{"formula": "YFe₂Al", "sg": "Pmma", "xc": "r2SCAN meta-GGA", "plasma frequency [eV]": 3.35, "rms Fermi velocity [×10⁵ m/s]": 3.94, "resistivity times mean free path [×10⁻¹⁶ Ω m²]": 19.9, "lowest plasma frequency [eV]": 2.87, "highest plasma frequency [eV]": 3.78, "resistivity times mean free path along best axis [×10⁻¹⁶ Ω m²]": 16.8}
{"formula": "Fr3BiF6", "sg": "P21/c", "xc": "r2SCAN meta-GGA", "energy above hull [meV/atom]": 0.0, "density [g/cm³]": 6.31, "formation energy with spin-orbit coupling [eV/atom]": -2.719}
{"formula": "RbRhIrSb2", "sg": "I-4m2", "xc": "r²SCAN+rVV10", "formation energy [eV/atom]": -0.44}
{"formula": "C₆H₆N₄O₃Pb", "sg": "P1̄", "xc": "r²SCAN+rVV10", "electron mass (at 11° from a) [m_e]": 4.6, "electron mass (at 21° from the normal to the ac plane) [m_e]": 12, "electron mass (at 14° from the normal to the ab plane) [m_e]": 31}